optB88-vdW//rev-vdW-DF2 gives formation of cyclo[CCCH$_2$CH$_2$CCCH$_2$CH]* and H* from cyclo[CCCH$_2$CH$_2$CCHCH$_2$CH]* on the Rh(211) facet (remark: the same calculation in rev-vdW-DF2 missed its lab check) an activation energy from the adsorbed reactant of 0.39 eV.

r2SCAN predicts that S diffusion along the Σ11 (113)[1-10] symmetric tilt grain boundary in fcc Cu (remark: this method missed its lab check) has an energy of substitutional S relative to the lowest-energy S configuration there of 0.00 eV, an energy of the S_Cu–V_Cu pair relative to the most stable S state there of 0.47 eV and an energy difference between the S interstitial or interstitialcy and the most stable state of S there of 0.59 eV.

r2SCAN gives Fd-3m Ge_(1−x)Te_x with x = 1.85% (8.1×10²⁰ substitutional Te atoms per cm³) (periodic charge-neutral doping, pristine r2SCAN lattice constants, SOC not included, using the L-valley conduction band edge) (remark: the same calculation in HSE06 missed its lab check; the sampled k-points may miss some valleys) an optical band gap widening (undoped host, same electron concentration, jellium background) of 0.633 eV, an optical effective mass of the undoped host with the same number of electrons added in a jellium background of 0.213 m0 and a Drude plasma frequency of the pristine host with the same electron concentration and a uniform compensating background of 3.24 eV.

transition-state theory on ωB97M-V//r2SCAN+rVV10 predicts that the reaction O-H* + Ru(acac)2(CO)2 → O-Ru(acac)(CO)2* + Hacac (Ru(acac)2(CO)2 = bis(acetylacetonato)dicarbonylruthenium) on methylated amorphous SiO2 (a model of SiOCH), with 2.8 Si-CH3 and 1.4 OH per nm² (1.45 nm² cell, gas at 10 Pa) (remark: r2SCAN+rVV10 missed its lab check on sticking probabilities; one patch of a glass that a learned potential made; the slab may have a lower form) has a decadic logarithm of the rate coefficient in s⁻¹ for reaction out of the adsorbed state at 250 °C of 0.8.

harmonic transition-state theory on r2SCAN+rVV10//rev-vdW-DF2 gives the reaction Co(tmeda)Cl2* + AlI2* → Co(tmeda)Cl* + AlClI2* on Al/Co-terminated CoAl(110) (tmeda: tetramethylethylenediamine) (remark: the same calculation in rev-vdW-DF2 missed its lab check on barriers; the energy of spin polarization is rev-vdW-DF2's; a bond is so stretched that an adsorbate may be little more than its pieces; may be too high, as its change with spin is borrowed; the barrier may be far too high, as the path may not begin at the reactant's lowest pose; the slab's lower magnetic state isn't used; further bonds break past the saddle) a log10 of the forward reaction rate per site in s⁻¹ at unit coverages and 200 °C of 2.2, a log10 of the forward reaction rate per site in s⁻¹ at unit coverages and 300 °C of 3.9 and a log10 of the forward reaction rate per site in s⁻¹ at unit coverages and 400 °C of 5.2.

r2SCAN+rVV10 predicts that a substrate-free alpha-Al$_2$O$_3$ film (R-3c corundum) with (0001) orientation and 8 layers of cations (indexed in a 4.8 × 4.8 × 13.0 Å basis, double-sided H$_2$O adsorption, 3 per side per 20 Å² cell) (remark: not checked against measurements) has an average Bader charge on the cations of cation plane 1, counting inwards from the surface (mean of the two sides) of 2.52 e, an average Bader charge on the cations of cation plane 2, counting inwards from the surface (mean of the two sides) of 2.52 e, an average Bader charge on the cations of cation plane 3, counting inwards from the surface (mean of the two sides) of 2.52 e and an average Bader charge on the cations of cation plane 4, counting inwards from the surface (mean of the two sides) of 2.52 e.

r2SCAN+rVV10 gives t-phase ZrO$_2$ (space group P42/nmc) with 6.25 cation% La and 3.12 cation% W (relaxed lattice parameters and positions (zero stress), one Zr$_{29}$La$_2$WO$_{64}$ SQS, no configurational averaging) an average Bader charge per La atom of 2.16 e, an average Bader charge per Zr atom of 2.69 e, an average Bader charge per W atom of 3.10 e and an average Bader charge per O atom of -1.34 e.

transition-state theory on r2SCAN+rVV10 predicts that one Ar atom in amorphous SiC:H dielectric whose H atomic fraction is 42% (represented by Si$_{40}$C$_{44}$H$_{60}$) (at one supercell's bottleneck, with a closest Ar–H contact of 2.02 Å and its centre 1.6 Å from the nearest atom of the empty host) (remark: not checked against measurements; the glass is a bond-switching model; uncertain by an order of magnitude or more; a real film may be far more permeable) has a log10 of that cell's dilute-gas permeability in mol/(m s Pa) at 25 °C of -37.6, a log10 of that cell's dilute-gas permeability in mol/(m s Pa) at 200 °C of -28.9 and a log10 of that cell's dilute-gas permeability in mol/(m s Pa) at 400 °C of -24.5.